First-principles data

attack of OH⁻ in water that breaks the Si-Si dimer bond (Si(OH)-Si) of a nine-atom Si(100) cage capped with H (a silicon cluster model), 3 further explicit waters, etchant at 1 mol/L, direct path with no adduct | ωB97M-V/SMD//B3LYP-D4 (remark: this method missed its lab check) | Gibbs energy of the reactant complex relative to the separated reactants (25 °C): -19.3 kJ/mol | Gibbs energy of the first transition state relative to the separated reactants (Si-O forms and Si-Si breaks, 25 °C): 46.2 kJ/mol | Gibbs energy of the intermediate relative to the separated reactants (with the bond broken and a new group on the center, 25 °C): -36.4 kJ/mol | Gibbs energy of the second transition state relative to the separated reactants (H transfer, 25 °C): -18.0 kJ/mol | Gibbs energy of the product complex relative to the separated reactants (25 °C): -97.9 kJ/mol
atomic H adsorbed on amorphous SiO2 with 4.1 Si-CH3 per nm², coverage 0.69 per nm² | HSE06-D3//r2SCAN+rVV10 (remark: not checked against measurements; one small patch, and a learned potential made the glass; at best metastable, as a reacted form is lower in r2SCAN+rVV10) | adsorption energy (negative if bound): -0.03 eV | adsorption energy (against half a free H2 molecule): 2.23 eV